DFT results

formula; symmetry; method; remark; result
Na3SrEu2Sb3; Amm2; HSE06; -; theoretical least direct gap 1.08 eV
triclinic C13H12ClN3O3S; No. 2; HSE06; -; "theoretical least direct gap 4.18 eV; theoretical band gap with spin-orbit coupling 4.17 eV"
Ca2ZnSb2; P21/c; HSE06; -; "theoretical least direct gap 0.83 eV; theoretical band gap with spin-orbit coupling 0.61 eV; theoretical least direct gap with spin-orbit coupling 0.61 eV"
monoclinic Ca2OClF; No. 12; HSE06; -; "theoretical least direct gap 5.42 eV; theoretical band gap with spin-orbit coupling 5.37 eV"
tetragonal CsK2Cd2Cl7; No. 139; HSE06; -; "theoretical least direct gap 4.34 eV; theoretical band gap with spin-orbit coupling 3.93 eV"
Cs2KTbF6; I4/m; HSE06; 4f levels left out; theoretical least direct gap 8.77 eV
orthorhombic CsIrTaO6; No. 74; HSE06; -; theoretical least direct gap 1.42 eV
Rb2CeUTe4; P2/m; HSE06; -; theoretical least direct gap 1.05 eV
monoclinic Rb2U2ZrS6; No. 12; HSE06; -; theoretical least direct gap 0.38 eV
monoclinic Fe3OF5; No. 12; HSE06; -; theoretical least direct gap 2.20 eV
orthorhombic rubidium tetrachlorozincate; No. 62; HSE06; -; "theoretical least direct gap 5.98 eV; theoretical band gap with spin-orbit coupling 5.97 eV"
Rb2NaInP2; Ibam; HSE06; -; "theoretical least direct gap 1.86 eV; theoretical band gap with spin-orbit coupling 1.79 eV"